| formula | symmetry | case | functional | work function [eV] |
|---|---|---|---|---|
| Zr3CoGe2 | Pnma | (100) surface, 16.0 Å film | DFT (r2SCAN) | 4.05 |